DFT results

Calculations on W3NbRh2 (space group Fmm2) with BEEF-vdW yield a formation energy from the elements of 0.11 eV atom⁻¹.